Task: estimate the r²SCAN+rVV10 result for Ta2NbWSe8 in Pmm2 (+4.5% biaxial strain in the (010) plane).
Answer: electronic DOS in a window of about ±0.4 eV centered on the Fermi energy 0.565 states/eV per atom, E(ε) − E(0) 55.78 meV per atom and average in-plane normal stress (+ tensile, − compressive) 8.420 GPa